- solid Hf2(thd)2(OiPr)6, molecular crystal, P$\bar{1}$, 1 formula unit per primitive cell, disordered crystal approximated by an ordered cell: PBE0-D4//rev-vdW-DF2 (remark: the same calculation in rev-vdW-DF2 missed its lab check on differences between like compounds; melting and decomposition are ignored; this method overstates metal-organics' vapor pressures, on average over tenfold; a very soft mode may overstate the entropy and pressure) log10 vapour pressure (Pa) at 25 °C -5.5, log10 vapour pressure (Pa) at 200 °C 4.4, log10 vapour pressure (Pa) at 250 °C 6.0, log10 vapour pressure (Pa) at 300 °C 7.4, sublimation temperature at 1 Torr vapor pressure 416 K
- C diffusion along the coincidence interface of Mo(110) with two sheets of graphene, supercell with 16:22 surface unit cells, rotation angle 6.2°, in-plane strains in graphene of -0.1% and -2.6%: RPBE+D4 (remark: the same calculation in r2SCAN missed its lab check; an idealized interface; its electronic state is unsure; its dispersion energy is unsure; some host atoms leave their sites in the lowest form) ΔE$_{seg}$ (reference: most stable solute site in bulk Mo, negative = segregation favored) -1.39 eV
- amorphous Sc$_{2}$O$_{3}$ network, one Ne atom, most stable location in one simulation box, center-to-nearest-atom distance in undisturbed glass: 2.21 Å, shortest contact: Ne···Sc 2.28 Å: r²SCAN on r²SCAN+rVV10 geometries (remark: not checked against measurements; a learned potential made the glass) solution energy (relative to the free gas, negative if bound) 1.21 eV
- one Br atom on free-standing pristine graphene, where it lands: HSE06-D3(BJ) on r²SCAN+rVV10 geometries (remark: the spin state depends on the k-mesh) net spin magnetic moment μ$_{s}$ 0.95 μB
- ordered Hf$_{0.5}$Zr$_{0.5}$O$_{2}$ (Pc, no. 7), Rh$_{\mathrm{Hf}}$ defect, total magnetic moment 0 μB for q = -1 and 1 μB for q = -2: r2SCAN meta-GGA (remark: such values missed their lab check) relaxation energy in charge state -1, from the equilibrium geometry of charge state -2 1.29 eV, Huang–Rhys factor for lattice relaxation after the charge-state change -2 → -1, evaluated in charge state -1 33, effective phonon frequency ħΩ for charge state -1 in the -1/-2 configuration coordinate diagram 34 meV, relaxation energy in charge state -2, from the equilibrium geometry of charge state -1 1.30 eV, Huang–Rhys factor for lattice relaxation after the charge-state change -1 → -2, evaluated in charge state -2 39, effective phonon frequency ħΩ for charge state -2 in the -1/-2 configuration coordinate diagram 28 meV
- NbSi$_{2}$ (P6$_{2}$22, no. 180), Al$_{\mathrm{Nb}}$ defect, chemical-potential range limited by precipitation of the pure elements or by vacancies forming spontaneously, without other compounds as competing phases: optB86b-vdW on r²SCAN geometries (remark: not checked against measurements) dissolution energy of Al from bulk Al (Nb-rich) 3.07 eV, dissolution energy of Al from bulk Al (Si-rich) 1.47 eV
- Hf$_{0.5}$Zr$_{0.5}$O$_{2}$ in the tetragonal P42/nmc phase with 9.38% aluminum and 9.38% vanadium substitution on the cation sublattice, zero pressure, one Hf$_{13}$Zr$_{13}$Al$_{3}$V$_{3}$O$_{64}$ SQS: r²SCAN+rVV10 (remark: the tetragonal cell is distorted, and is tetragonal only on average) average Born effective charge of Al 3.24 e, average Born effective charge of Hf 5.25 e, average Born effective charge of Zr 5.37 e, average Born effective charge of V 5.38 e, average Born effective charge of O -2.56 e
- Bi_4/θ-TaN(0001):NH (1 ML, on the next N sites), most stable cluster geometry obtained, surface reaction not included: DFT (PBEsol) (remark: the same calculation in r2SCAN+rVV10 missed its lab check; an idealized termination) energy released per atom on forming the adsorbed cluster from free gas-phase atoms (positive if exothermic) 2.47 eV, splitting energy into 2-atom + 2-atom adsorbed clusters 3.11 eV